BiSbSTe2 (R3m, No. 160) by LDA+SOC (remark: doubtful: the gap is so narrow that the bands may be inverted) => CBM effective mass 0.08 mₑ
vacancy-ordered double perovskite cesium hexabromotellurate (Fm-3m, No. 225) by PBEsol => CBM effective mass 0.39 mₑ
thallium tantalum selenide (Tl3TaSe4) (I-43m, No. 217) by PBE => CBM effective mass 1.01 mₑ
YLuCl6 (C2, No. 5) by PBE (remark: doubtful) => CBM effective mass 1.26 mₑ